Computed values

1. monoclinic hafnium(IV) oxide, yttrium incorporated on the hafnium sublattice neighboring nitrogen incorporated on the oxygen sublattice (YHf–NO), in its lowest form at each charge: DFT-r2SCAN (remark: not checked against measurements) relaxation volume of the defect with charge +4, electron chemical potential at the VBM 17.1 Å3, relaxation volume in charge state +4 with the Fermi level at the conduction band minimum 20.6 Å3, strain derivative of the defect formation energy, dE_f/dε, for biaxial tension in the (001) plane, q = +4, EF at the VBM -203 meV/%, strain sensitivity of the charged-state formation energy at the VBM, q = +4, uniaxial tensile stress along [100], signed per unit tensile strain -43 meV/%
2. alpha-quartz silicon(IV) oxide (P3221), oxygen-site vacancy neighboring magnesium incorporated on the silicon sublattice (VO–MgSi), net spin 0 μB at charge 0 and 1 μB at charge -1, in a metastable form at charge -1: DD-r2SCAN (remark: other motions may carry the capture; one vibration describes it poorly; from an extrapolated curve; such barriers missed their lab check, and real ones can be far lower) Marcus activation energy for hole capture by the defect in charge state -1 0.78 eV